- dried amorphous SiO₂ surface with strained, exposed Si and a free OH density of 1.4 nm⁻², F atom (in C4F6; bonded to C; F-C 1.31 Å; one of 2 alike) of reacted hexafluorobutadiene (inserted into a surface Si-O bond), at a coverage of 0.69/nm²: PBEsol ΔSCF on r2SCAN+rVV10 geometries (remark: not checked against measurements; one small patch, and a learned potential made the glass; the surface is metastable, as it has a lower form; other products may be lower) ΔEb(F 1s) relative to the C-bound F site in an isolated C₄F₆ molecule (1.31 Å from its non-H neighbor) -0.63 eV
- amorphous InGaZnO4, O atom (bonded to 1 In, 1 Ga and 2 Zn; 3.66 Å from the defect) at interstitial H (charge -1; as a hydroxyl; nearest metals Ga at 2.7 Å, In at 2.8 Å, In at 2.8 Å, Zn at 2.9 Å and In at 2.9 Å): r²SCAN (remark: not checked against measurements; a learned potential made the glass; it may ionize in a larger cell; metals trap two of the electrons, and in HSE06 such forms are almost never as stable as charge +1; without the cell's charged background, about 0.2 eV higher per unit of positive charge; with the core hole its sign may differ) initial-state O 1s core-level binding energy shift relative to the O average in the defect-free film -0.12 eV, O 1s BE shift (initial state only, same atom, defective minus pristine) -0.24 eV